Computed values

## monoclinic hafnium(IV) oxide in No. 14, V_O, O site surrounded by 4 Hf atoms averaging 2.20 Å away, m_tot(q = 0) = 0 μB, m_tot(q = -1) = 1 μB
HSE06 hybrid DFT results
remark: from an extrapolated curve; such values missed their lab check
Franck–Condon shift dFC in charge state -1, from the geometry of charge state 0: 0.71 eV
Huang–Rhys factor for lattice relaxation after the charge-state change 0 → -1, evaluated in charge state -1: 19

## monoclinic zirconium(IV) oxide, Hg_Zr, total magnetization (μB): 1 for q = -1, 0 for q = -2
r2SCAN meta-GGA results
remark: one charge is never the lowest (negative U); such values missed their lab check
Franck–Condon shift dFC in charge state -1, from the geometry of charge state -2: 0.64 eV
Huang–Rhys factor for lattice relaxation after the charge-state change -2 → -1, evaluated in charge state -1: 18
effective harmonic phonon energy of the q = -1 potential energy curve in the -1/-2 configuration coordinate diagram: 25 meV
Franck–Condon shift dFC in charge state -2, from the geometry of charge state -1: 0.83 eV
Huang–Rhys factor for lattice relaxation after the charge-state change -1 → -2, evaluated in charge state -2: 24
effective harmonic phonon energy of the q = -2 potential energy curve in the -1/-2 configuration coordinate diagram: 27 meV

## diamond cubic elemental silicon, Sc_Si, total spin moment of 0 μB in the +1 charge state and 1 μB in the 0 charge state, with a metastable structure in the 0 charge state
r2SCAN meta-GGA results
remark: it has rearranged away from the named sites; such values missed their lab check
Franck–Condon shift dFC in charge state +1, from the geometry of charge state 0: 0.10 eV
Huang–Rhys factor for lattice relaxation after the charge-state change 0 → +1, evaluated in charge state +1: 5.3
effective harmonic phonon energy of the q = +1 potential energy curve in the +1/0 configuration coordinate diagram: 20 meV
Franck–Condon shift dFC in charge state 0, from the geometry of charge state +1: 0.07 eV
Huang–Rhys factor for lattice relaxation after the charge-state change +1 → 0, evaluated in charge state 0: 4.3
effective harmonic phonon energy of the q = 0 potential energy curve in the +1/0 configuration coordinate diagram: 16 meV

## wurtzite GaN in P63mc, interstitial Ga, net spin 0 μB at charge +3 and 1 μB at charge +2
DD-r2SCAN results
remark: such values missed their lab check
Franck–Condon shift dFC in charge state +3, from the geometry of charge state +2: 0.82 eV
Huang–Rhys factor for lattice relaxation after the charge-state change +2 → +3, evaluated in charge state +3: 28
effective harmonic phonon energy of the q = +3 potential energy curve in the +3/+2 configuration coordinate diagram: 26 meV
effective harmonic phonon energy of the q = +2 potential energy curve in the +3/+2 configuration coordinate diagram: 29 meV
emission FWHM at 0 K for hole capture in charge state +2: 0.40 eV

## quartz (silicon(IV) oxide) in No. 154, Ir_i, total spin moment of 0 μB in the +3 charge state and 1 μB in the +2 charge state, with a metastable structure in the +2 charge state
HSE06 hybrid DFT results
remark: a lower electronic state was found; an unsure charge correction; such values missed their lab check
Franck–Condon shift dFC in charge state +3, from the geometry of charge state +2: 1.63 eV
Huang–Rhys factor for lattice relaxation after the charge-state change +2 → +3, evaluated in charge state +3: 72
effective harmonic phonon energy of the q = +3 potential energy curve in the +3/+2 configuration coordinate diagram: 19 meV
Franck–Condon shift dFC in charge state +2, from the geometry of charge state +3: 1.71 eV
Huang–Rhys factor for lattice relaxation after the charge-state change +3 → +2, evaluated in charge state +2: 94
effective harmonic phonon energy of the q = +2 potential energy curve in the +3/+2 configuration coordinate diagram: 15 meV

## β-trisilicon tetranitride in No. 176, V_N–V_Si, nitrogen site having 3 silicon neighbours, mean distance 1.74 Å, excess of spin-up over spin-down worth 0 μB at charge -1 and 1 μB at charge -2, charge -2 relaxed to a metastable form
HISS results
remark: a lower electronic state was found; one charge is never the lowest (negative U); such values missed their lab check
Franck–Condon shift dFC in charge state -1, from the geometry of charge state -2: 2.96 eV
Franck–Condon shift dFC in charge state -2, from the geometry of charge state -1: 3.40 eV

## beta-carborundum, V_Si, total spin moment of 0 μB in the 0 charge state and 1 μB in the -1 charge state, with a metastable structure in the -1 charge state
DD-r2SCAN results
remark: the spin is unsure; may be a broken-symmetry spin state; such values missed their lab check
Franck–Condon shift dFC in charge state 0, from the geometry of charge state -1: 0.26 eV
Huang–Rhys factor for lattice relaxation after the charge-state change -1 → 0, evaluated in charge state 0: 4.0
effective harmonic phonon energy of the q = 0 potential energy curve in the 0/-1 configuration coordinate diagram: 55 meV
Franck–Condon shift dFC in charge state -1, from the geometry of charge state 0: 0.26 eV
Huang–Rhys factor for lattice relaxation after the charge-state change 0 → -1, evaluated in charge state -1: 4.0
effective harmonic phonon energy of the q = -1 potential energy curve in the 0/-1 configuration coordinate diagram: 55 meV

## indium gallium zinc oxide in No. 10, Os_Ga, cation-ordered cell, M = 2 μB at charge +1, M = 3 μB at charge 0
r2SCAN meta-GGA results
remark: a lower electronic state was found; one charge would lose its carrier to a band; from an extrapolated curve; such values missed their lab check
Franck–Condon shift dFC in charge state 0, from the geometry of charge state +1: 0.93 eV
Huang–Rhys factor for lattice relaxation after the charge-state change +1 → 0, evaluated in charge state 0: 31

## beta-Ga2O3 in C2/m, Ag on Ga's site, on the Ga site with 6 O neighbours at a mean 2.00 Å, net spin 0 μB at charge +2 and 1 μB at charge +1
DD-r2SCAN results
remark: a lower electronic state was found; such values missed their lab check
Franck–Condon shift dFC in charge state +2, from the geometry of charge state +1: 1.01 eV
Huang–Rhys factor for lattice relaxation after the charge-state change +1 → +2, evaluated in charge state +2: 20
effective harmonic phonon energy of the q = +2 potential energy curve in the +2/+1 configuration coordinate diagram: 43 meV
Franck–Condon shift dFC in charge state +1, from the geometry of charge state +2: 1.06 eV
Huang–Rhys factor for lattice relaxation after the charge-state change +2 → +1, evaluated in charge state +1: 25
effective harmonic phonon energy of the q = +1 potential energy curve in the +2/+1 configuration coordinate diagram: 36 meV

## sapphire (aluminum(III) oxide), S_O, total spin moment of 1 μB in the +3 charge state and 0 μB in the +2 charge state, with a metastable structure in the +2 charge state
HISS results
remark: it has rearranged away from the named sites; one charge is never the lowest (negative U); such values missed their lab check
Franck–Condon shift dFC in charge state +3, from the geometry of charge state +2: 2.03 eV
Franck–Condon shift dFC in charge state +2, from the geometry of charge state +3: 2.97 eV